First-principles data

At the r2SCAN level, ScW in P4/nmm, tetragonal shows a smallest tungsten–tungsten separation d$_{min}$ of 2.67 Å and a shortest Sc–W distance of 2.89 Å.

According to r2SCAN, Pt8Si2B in C2/m has a shortest Pt–B distance of 2.20 Å and a shortest Pt–Si distance of 2.36 Å.

According to r2SCAN+rVV10, Na$_{2}$In$_{3}$GaBr$_{6}$ in C2/m, monoclinic has a shortest Na–Br distance of 2.92 Å, a shortest Ga–Br distance of 3.06 Å and a shortest In–Br distance of 3.13 Å.

At the r2SCAN level, Y$_{4}$CoIr in C2/c, monoclinic shows a shortest Y–Co distance of 2.81 Å and a shortest Y–Ir distance of 2.84 Å.